{"formula": "trigonal ordered Ga0.5Al0.5P0.75Sb0.25", "sg": "P3m1, trigonal", "xc": "HSE06", "calculated energy band gap [eV]": 0.51}
{"formula": "tetragonal Ca2Ir2SiZn", "sg": "P4mm, tetragonal", "xc": "HSE06", "remark": "doubtful: it includes the strain energy of another functional's geometry", "E_f [eV atom⁻¹]": -0.67}